Computed values

compound & case & functional & remark & result \\
\hline
amorphous SiO2 with 4.1 OH per nm² & reaction O-[C3H9Si]* + TaCl5 → O-TaCl4* + [C3H9Si]Cl at a full inhibitor layer of (dimethylamino)trimethylsilane (bound by SiMe3(NMe2) + H* → SiC3H9* + C2H7N; 2.8 per nm²), less one molecule per cell,, 1.45 nm² cell, gas at 10 Pa & transition-state theory on optB88-vdW//r2SCAN+rVV10 & not checked against measurements; one patch of a glass that a learned potential made; the slab has a lower form; with estimated vibrations & lg(k/s⁻¹) for the reaction starting from the adsorbed state, 400 °C 0.3 \\
a-Si₃N₄ with 4.3 NH₂/nm² and 4.3 NH/nm² & reaction BuNH2 → C4H10N* + H* (by N-H scission, opening one of the surface's Si-N bonds; BuNH2 = butylamine), surface cell area 1.16 nm², p = 10 Pa & transition-state theory on rev-vdW-DF2//r2SCAN+rVV10 & this method missed its lab check on sticking probabilities; its edge-sharing tetrahedra may be unusually reactive; one patch of a glass that a learned potential made; the slab has a lower form; with estimated vibrations & lg(k/s⁻¹) for the reaction starting from the adsorbed state, 250 °C -1.3 \\